DFT results

Task: estimate the r²SCAN+rVV10 result for Cr(110)/orthorhombic perovskite-type SrHfO3(001).
Answer: interface distance d_int 1.40 Å

Task: estimate the r²SCAN+rVV10 result for Ni(001)/rock salt-type MgO(001).
Answer: interface distance d_int 2.35 Å

Q: What does r²SCAN+rVV10 give for Nb(110)/ZrO2(001) (baddeleyite type)?
A: The interface distance d_int is 1.42 Å.

Task: estimate the r²SCAN+rVV10 result for W(110)/SiO2(001) (α-cristobalite type).
Answer: interface distance d_int 1.58 Å

Q: What does r²SCAN+rVV10 give for Rh(111)/A-type sesquioxide-type La2O3(0001)?
A: The interface distance d_int is 2.19 Å.

Q: What does r²SCAN+rVV10 give for V(110)/orthorhombic perovskite-type LaScO3(100)?
A: The interface distance d_int is 1.41 Å.

Task: estimate the r²SCAN+rVV10 result for V(110)/fluorite-type ThO2(111).
Answer: interface distance d_int 1.45 Å

Q: What does r²SCAN+rVV10 give for W(110)/HfO2(−111) (baddeleyite type)?
A: The interface distance d_int is 1.56 Å.

Task: estimate the r²SCAN+rVV10 result for Al(111)/Al2O3(01−12) (corundum type).
Answer: interface distance d_int 2.00 Å

Task: estimate the r²SCAN+rVV10 result for Re(0001)/GeO2(110) (rutile type).
Answer: interface distance d_int 2.07 Å

Task: estimate the r²SCAN+rVV10 result for Sn(100)/orthorhombic perovskite-type LaScO3(100).
Answer: interface distance d_int 2.11 Å

Task: estimate the r²SCAN+rVV10 result for TiAl(101)/HfO2(101) (tetragonal zirconia type).
Answer: interface distance d_int 1.17 Å